Calculated properties

With r2SCAN meta-GGA, we obtain for NbTa$_{2}$LaN$_{6}$ (space group #19) a magnetization M of 0.00 μB per atom.
With r²SCAN+U, we obtain for FeSbO$_{3}$ (space group #36) a magnetization M of 0.00 μB per atom.
With r2SCAN meta-GGA, we obtain for MnVC (space group #129) a magnetization M of 0.00 μB per atom.
Calculations on Mn4Si3 (space group I-43d) with r2SCAN meta-GGA yield a magnetization M of 1.68 μB per atom.
With r2SCAN meta-GGA, we obtain for Ta$_{3}$B (space group #10) a magnetization M of 0.00 μB per atom.
Calculations on SmNaS$_{2}$ (space group #166) with r2SCAN meta-GGA (remark: 4f moments left out) yield a magnetization M of 0.00 μB per atom.
With r²SCAN+rVV10, we obtain for YC (space group #9) a magnetization M of 0.00 μB per atom.
Calculations on CoFe$_{3}$Lu$_{2}$Si$_{4}$ (space group #21) with r2SCAN meta-GGA yield a magnetization M of 0.00 μB per atom.
Calculations on Pt3S2 (space group I213) with r²SCAN+rVV10 yield a magnetization M of 0.00 μB per atom.
Calculations on HfZnO$_{3}$ (space group #7) with r2SCAN meta-GGA yield a magnetization M of 0.00 μB per atom.
Calculations on Fe8Ge2Si9 (space group P4/mmm) with r2SCAN meta-GGA yield a magnetization M of 0.00 μB per atom.
With r2SCAN meta-GGA, we obtain for PbSi6 (space group R-3) a magnetization M of 0.00 μB per atom.
Calculations on Ti9SnSi2C6 (space group R3m) with r2SCAN meta-GGA yield a magnetization M of 0.00 μB per atom.
With r2SCAN meta-GGA, we obtain for MgZrN2 (space group R-3m) a magnetization M of 0.00 μB per atom.
Calculations on PdNbS$_{3}$ (space group #15) with r²SCAN+rVV10 yield a magnetization M of 0.00 μB per atom.
With r2SCAN meta-GGA, we obtain for beta-Lu$_{2}$Si$_{2}$O$_{7}$ a magnetization M of 0.00 μB per atom.
Calculations on ZnIrRh$_{2}$MgY (space group #156) with r2SCAN meta-GGA yield a magnetization M of 0.00 μB per atom.
With HSE06 hybrid DFT, we obtain for Sc$_{4}$PbCaK$_{6}$S$_{12}$ (space group #2) a magnetization M of 0.00 μB per atom.
With HSE06 hybrid DFT, we obtain for TiRa$_{2}$O$_{4}$ (space group #14) a magnetization M of 0.00 μB per atom.
Calculations on CrGe$_{3}$ (space group #164) with r2SCAN meta-GGA yield a magnetization M of 0.00 μB per atom.
With r2SCAN meta-GGA, we obtain for FeSrAsO (space group #11) a magnetization M of 0.00 μB per atom.
With r2SCAN meta-GGA, we obtain for ZrB3 (space group C2/m) a magnetization M of 0.00 μB per atom.
With r2SCAN meta-GGA, we obtain for Sn$_{5}$AlCa (space group #36) a magnetization M of 0.00 μB per atom.
With r²SCAN+rVV10, we obtain for Ni$_{3}$GeS$_{5}$ (space group #186) a magnetization M of 0.00 μB per atom.
Calculations on AlAu$_{3}$O$_{4}$ (space group #65) with r2SCAN meta-GGA yield a magnetization M of 0.00 μB per atom.
With r2SCAN meta-GGA, we obtain for ZnMn$_{4}$ (space group #87) a magnetization M of 0.00 μB per atom.
Calculations on NiVC (space group #2) with r2SCAN meta-GGA (remark: the magnetic order is undecided) yield a magnetization M of 0.21 μB per atom.
With r2SCAN meta-GGA, we obtain for TaHfBC (space group #63) a magnetization M of 0.00 μB per atom.
Calculations on InMoF6 (space group R-3) with r2SCAN meta-GGA (remark: the magnetic order is undecided) yield a magnetization M of 0.38 μB per atom.
With r²SCAN+U, we obtain for IrNiO$_{4}$ (space group #65) a magnetization M of 0.00 μB per atom.
With r²SCAN+U, we obtain for Ti$_{3}$SrO$_{4}$ (space group #2) a magnetization M of 0.00 μB per atom.
With r2SCAN meta-GGA, we obtain for Ga$_{2}$Mn$_{3}$Th (space group #191) a magnetization M of 0.00 μB per atom.